GdZr2F11 (space group Ibam)
functional: r2SCAN
mean Bader charge (Gd): 2.42 e
mean Bader charge (Zr): 2.92 e
mean Bader charge (F): -0.75 e

Au2Cs2ORb4 (space group I4/mmm, tetragonal)
functional: r2SCAN
mean Bader charge (Cs): 0.62 e
mean Bader charge (Rb): 0.67 e
mean Bader charge (Au): -1.21 e
mean Bader charge (O): -1.46 e

Zr2B (space group C2/m)
functional: r2SCAN
mean Bader charge (Zr): 0.82 e
mean Bader charge (B): -1.64 e

CrRu6V5 (space group Cmmm, orthorhombic)
functional: r2SCAN
mean Bader charge (V): 1.13 e
mean Bader charge (Cr): 0.76 e
mean Bader charge (Ru): -1.07 e

S (space group P3_121, trigonal)
functional: r2SCAN+rVV10
mean Bader charge (S): 0.00 e

FeHfNiZr (space group F-43m, cubic)
functional: r2SCAN
mean Bader charge (Hf): 1.29 e
mean Bader charge (Zr): 1.35 e
mean Bader charge (Fe): -1.28 e
mean Bader charge (Ni): -1.36 e

AlS5Sr2Zr (space group Cmc2_1, orthorhombic)
functional: r2SCAN
mean Bader charge (Sr): 1.54 e
mean Bader charge (Al): 2.34 e
mean Bader charge (Zr): 1.95 e
mean Bader charge (S): -1.47 e

KNd2CuS4 (space group Cmcm)
functional: r2SCAN
mean Bader charge (K): 0.84 e
mean Bader charge (Nd): 1.94 e
mean Bader charge (Cu): 0.44 e
mean Bader charge (S): -1.29 e

BaPt3Au2 (space group P6/mmm)
functional: r2SCAN
mean Bader charge (Ba): 1.41 e
mean Bader charge (Pt): -0.32 e
mean Bader charge (Au): -0.22 e

AgCl6U (space group C2/m, monoclinic)
functional: r2SCAN+rVV10
mean Bader charge (Ag): 0.67 e
mean Bader charge (U): 2.49 e
mean Bader charge (Cl): -0.53 e

PdRuY2 (space group P4/mmm, tetragonal)
functional: r2SCAN
mean Bader charge (Y): 1.58 e
mean Bader charge (Ru): -1.65 e
mean Bader charge (Pd): -1.51 e

BiCuF6 (space group R-3)
functional: r2SCAN+U
mean Bader charge (Bi): 2.36 e
mean Bader charge (Cu): 1.77 e
mean Bader charge (F): -0.69 e

Cu3InSr4 (space group Pmm2, orthorhombic)
functional: r2SCAN
mean Bader charge (Sr): 1.23 e
mean Bader charge (Cu): -1.21 e
mean Bader charge (In): -1.30 e

CaH8Mg2Os (space group P-3m1, trigonal)
functional: r2SCAN
mean Bader charge (Ca): 1.56 e
mean Bader charge (Mg): 1.68 e
mean Bader charge (Os): -0.43 e
mean Bader charge (H): -0.56 e

BaCaCu2Zn2 (space group P-3m1)
functional: r2SCAN
mean Bader charge (Ba): 1.19 e
mean Bader charge (Ca): 1.34 e
mean Bader charge (Cu): -0.77 e
mean Bader charge (Zn): -0.49 e

Ag5BS4 (space group Pmmn, orthorhombic)
functional: r2SCAN
mean Bader charge (Ag): 0.38 e
mean Bader charge (B): 1.62 e
mean Bader charge (S): -0.88 e